{"formula": "reaction Ru(Me-amd)(CO)* → Ru(CO)* + Me-amd* on Ru(0001)", "case": "Me-amd: N,N'-dimethylacetamidinate", "xc": "optB88-vdW//rev-vdW-DF2", "remark": "the same calculation in rev-vdW-DF2 missed its lab check", "activation energy (Ea) relative to the adsorbed reactant state [eV]": 0.50}
{"formula": "InBr2⁺ formation from gas-phase InClBr2 (e⁻ + InClBr2 → InBr2⁺ + Cl + 2e⁻)", "xc": "B2GP-PLYP-D3(BJ)//ωB97X-D3(BJ)", "remark": "not checked against measurements", "thermochemical onset at 0 K [eV]": 11.36}
{"formula": "zinc-blende gallium(III) phosphide", "case": "Sb replacing Ga (Sb(Ga)), 1×10²⁰ cm⁻³ of defects in the +2 charge state, neglecting phonon-carrier scattering", "xc": "HSE06 (partly with r2SCAN force constants) + T-matrix and Boltzmann transport", "remark": "the same calculation in r2SCAN missed its lab check on dopants that give free carriers; the defect's scattering is probably a little low", "mode-averaged phonon-defect scattering rate at ν = 0.5 THz [ns⁻¹]": 0.0063, "mode-averaged phonon-defect scattering rate at ν = 1 THz [ns⁻¹]": 0.12, "mode-averaged phonon-defect scattering rate at ν = 1.5 THz [ns⁻¹]": 0.75, "mode-averaged phonon-defect scattering rate at ν = 2 THz [ns⁻¹]": 3.7, "mode-averaged phonon-defect scattering rate at ν = 3 THz [ns⁻¹]": 46}
{"formula": "initially bare Cu(111), after adsorbing 27.3 F per nm²", "case": "reaction F(g) → F(surface), 0.66 nm² cell", "xc": "r2SCAN+rVV10", "remark": "this method missed its lab check; a rebuilt layer, which a real surface needn't reach", "mean differential reaction energy over the range from zero to this coverage [eV]": -3.69}
{"formula": "amorphous SiO2 with 4.1×10¹⁴ OH/cm²", "case": "dimethylbis(methylcyclopentadienyl)hafnium adsorbed on a full inhibitor layer of bis(dimethylamino)dimethylsilane (bound by SiMe2(NMe2)2 + H* → SiC4H12N* + C2H7N; 2.1 per nm²), less one molecule per cell,, surface cell area 1.45 nm², p = 10 Pa", "xc": "transition-state theory on r2SCAN+rVV10", "remark": "not checked against measurements; one patch of a glass that a learned potential made; the reference layer relaxed to a lower form; the slab has a lower form; with estimated vibrations", "log10 θ_mol,eq (fractional, non-reactive) at 250 °C": -7.0}
{"formula": "cubic tungsten", "sg": "Im-3m", "xc": "RPBE + Boltzmann transport with electron-phonon scattering", "electron-phonon resistivity ρe-ph at T = 295 K [μΩ cm]": 5.54, "λ_mfp at 295 K, from ρλ/ρe-ph [nm]": 15.7}
{"formula": "the (100) surface of antipolar orthorhombic (Pbca) HfO2", "case": "long axis a, with water at a chemical potential of -1.5 eV from a free molecule's energy at 0 K, lowest termination found", "xc": "r2SCAN+rVV10", "remark": "not checked against measurements", "water coverage [H2O per nm²]": 7.6}
{"formula": "cubic tungsten mononitride", "sg": "Pm-3m", "case": "H at an interstitial site (H(i)), H2 partial pressure of 1 bar, provided no compound precipitates", "xc": "PBEsol on rescaled r2SCAN geometries", "remark": "not checked against measurements; beyond the dilute limit, so only a formal value", "log₁₀ ceq (dissolved H atoms per host atom, T = 100 °C)": -1.6}
{"formula": "wurtzite aluminum nitride", "sg": "P6_3mc", "case": "S replacing N (S(N)), charge state +1, free-carrier scattering neglected, defect concentration 1 × 10²⁰ cm⁻³, directionally averaged", "xc": "PBEsol (partly with r2SCAN force constants) + T-matrix and Boltzmann transport", "remark": "the same calculation in r2SCAN missed its lab check on dopants that give free carriers; the defect's scattering is probably a little low", "κL (300 K, defect IFC perturbation only) [W m-1 K-1]": 199}
{"formula": "diamond cubic silicon", "case": "N-Sb pair (N(i)–Sb(Si)), total magnetic moment 1 μB for q = +1 and 0 μB for q = 0", "xc": "r²SCAN", "remark": "such values missed their lab check", "reorganization energy in charge state +1, from the optimized geometry of charge state 0 [eV]": 0.30, "mean number of phonons emitted (Huang–Rhys factor) on relaxing in charge state +1 from the charge 0 geometry": 27, "1D effective phonon energy ħΩ, charge +1, +1/0 CCD [meV]": 11, "reorganization energy in charge state 0, from the optimized geometry of charge state +1 [eV]": 0.42, "mean number of phonons emitted (Huang–Rhys factor) on relaxing in charge state 0 from the charge +1 geometry": 19, "1D effective phonon energy ħΩ, charge 0, +1/0 CCD [meV]": 22}
{"formula": "Al(N(CH3)2)F2* → Al(N(CH3)2)F* + F* on the Al/Ni-terminated NiAl(110) surface", "xc": "optB88-vdW//rev-vdW-DF2", "remark": "this method puts whole depositions too far uphill", "reaction energy at infinite separation of the adsorbed species [eV]": 0.79}
{"formula": "amorphous InGaZnO4 cooled from the melt at 3 K/ps", "case": "O atom (of a hydroxyl; neighbours Zn at 1.97 Å (which has 4 O), Zn at 2.05 Å (4 O), In at 2.23 Å (6 O); H at 0.988 Å; 0.99 Å from the defect) at interstitial H (charge +1; as a hydroxyl; nearest metals In at 2.3 Å, Zn at 2.4 Å, Zn at 2.4 Å, Ga at 2.7 Å and In at 2.8 Å), broadened by 1 eV, energy scale aligned to the experimental peak of ZnO", "xc": "r2SCAN with a full core hole", "remark": "such values missed their lab check; a learned potential made the glass; includes a lasting rearrangement of the glass", "oxygen K-edge XAS onset (0.25 Mb cross-section threshold) [eV]": 533.70, "centroid energy of the O K-edge absorption spectrum between 528 and 548 eV [eV]": 539.51, "photon energy of the 1st of 2 absorption maxima at the oxygen K edge [eV]": 537.5, "O K-edge NEXAFS peak energy (2nd peak out of 2) [eV]": 539.2}
{"formula": "4H-SiC", "sg": "P63mc", "case": "interstitial W, 4H polytype, charge +3, spin 1/2, about Cs symmetry, nucleus: Si with 4 C at 1.77 to 2.04 Å and 1 W at 2.33 Å, 2.33 Å from the atom with the most spin, mean of 2 alike", "xc": "r2SCAN on HSE06 geometries", "remark": "the isotropic part lacks core polarization", "isotropic part of the ²⁹Si hyperfine tensor [MHz]": 14.6, "b(²⁹Si) (A∥ = a + 2b) [MHz]": -1.93}
{"formula": "beta-silicon nitride", "case": "N-on-Si antisite (N(Si)), μ_tot(q = 0) = 1 μB, μ_tot(q = -1) = 0 μB, q = -1 in a metastable atomic configuration", "xc": "r2SCAN + one-dimensional multiphonon theory with HSE06 coupling", "remark": "from an extrapolated curve; other routes probably dominate; depends on where the coupling is taken; such values missed their lab check badly, and real capture can be far faster", "hole capture cross-section σp at room temperature via direct multiphonon emission, defect charge q = -1 before capture [cm²]": 1.2e-16}
{"formula": "the first transition state in the aqueous cleavage of the Ge-Ge bond of GeH(SiH3)2-GeH3 (a cluster model of SiGe) by OH⁻", "case": "3 further explicit waters, etchant at 1 mol/L, direct path with no adduct; at this point: Ge-O forms, Ge-Ge breaks and H transfer", "xc": "B3LYP-D4/C-PCM", "internuclear distance of the scissile Ge–Ge bond to the leaving group [Å]": 2.675, "magnitude of the imaginary vibrational frequency [cm^-1]": 57, "germanium–oxygen separation along the forming bond [Å]": 2.152, "angle of the bond being formed to the leaving-group bond [degrees]": 173}
{"formula": "F⁻ + Rh(CO)3⁺ ion-pair channel of gas-phase RhF(CO)3 under electron impact", "xc": "B2GP-PLYP-D3(BJ)//ωB97X-D3(BJ)", "remark": "not checked against measurements", "thermochemical onset at 0 K [eV]": 8.45}
{"formula": "CH2-bridged OSG (SiCOH) with CH2 at 25% of the bridging sites (modeled as Si32C16O48H32)", "case": "one N2 molecule, saddle point at one cell's bottleneck, ring of 7 Si + 1 C + 6 O, center 1.53 Å from the closest atom of the pristine glass, closest contact d(N–H) = 2.38 Å", "xc": "r2SCAN+rVV10", "remark": "the glass is a bond-switching model; the top is approximate, as no saddle converged", "atoms-in-molecules (AIM) net molecular charge [e]": -0.03, "internuclear distance of the molecule's bond [Å]": 1.112, "greatest distance moved by any atom of the glass [Å]": 1.06, "strain energy stored in the glass [eV]": 0.56}
{"formula": "near-interfacial V_O in model 2 of an amorphous SiO2/InGaZnO4 bilayer, both layers amorphous", "case": "1.8 Å into the amorphous SiO2 from interface 1, total charge 0, reaction: Si-Si + NH3 → Si-NH2 + H-Si", "xc": "HISS", "remark": "one path at one site in one model; may include a change elsewhere in the stack; more than one step, with one saddle converged; not checked against measurements", "apparent activation energy relative to the separated neutral site and gas-phase NH3 [eV]": 0.61}
{"formula": "gaseous CI4⁻", "case": "doublet, anion of: tetraiodomethane", "xc": "ωB97X-D3(BJ)", "r(C-I) (center to ligand) [Å]": 2.230, "I–C–I valence angle [degrees]": 109}
{"formula": "an extra Na atom in amorphous La2O3", "case": "charge +1, mean over cells", "xc": "r2SCAN+rVV10 on r2SCAN geometries", "remark": "not checked against measurements; a learned potential made the glass; a lower path may be missing", "energy barrier to migrate 10 Å from the most stable site [eV]": 2.74}
{"formula": "splitting of SiIN(CH3)2* into N(CH3)2* and SiI* on the C54-TiSi2(111) surface with silicon as the outermost layer", "xc": "optB88-vdW//rev-vdW-DF2", "remark": "not checked against measurements", "reaction energy at infinite separation of the adsorbed species [eV]": 0.21}
{"formula": "CH2N* → CH2* + N* on Ru/Si-terminated RuSi(110) with the CsCl structure", "xc": "rev-vdW-DF2", "remark": "not checked against measurements", "reaction energy at infinite separation of the adsorbed species [eV]": 0.97}
{"formula": "gas-phase reaction Si(CH3)3(N(CH3)2) → SiH(CH3)3 + CH3NCH2", "xc": "rev-vdW-DF2//PBE0-D3(BJ)", "remark": "the same calculation in ωB97M-V missed its lab check on main-group barriers", "enthalpy barrier at 298 K for one step [kJ mol⁻¹]": 309.0}
{"formula": "clean RuAl(110) slab", "case": "Cl atom (bonded to Sn, and to Ru of the surface; Cl-Sn 2.78 Å, Cl-surface Ru 2.40 Å) of intact adsorbed SnCl4, areal coverage of 1.00 per square nanometer", "xc": "RPBE ΔSCF on r2SCAN+rVV10 geometries", "remark": "its lab check passed, but had no case like this; partly dissociated, with a bond stretched by over 18%; at best metastable, as a reacted form is lower", "binding energy of the Cl 2p3/2 photoemission line (zero at the Fermi level, calibrated using one measured line) [eV]": 197.68}